Calculated properties

With r2SCAN+rVV10, we obtain for a 4-atom Sb cluster on monolayer MoTe2 (lowest flat-lying form) a minimum Sb–Sb distance within the cluster of 2.77 Å, a shortest bond length to surface Te of 3.64 Å, a cluster net charge from Bader analysis of 0.05 e, a Σm_Hirshfeld over the cluster atoms (spin only) of 0.1 μB and a binding energy of the cluster to the surface, relative to the free cluster in the same frozen geometry (positive if bound) of 0.76 eV.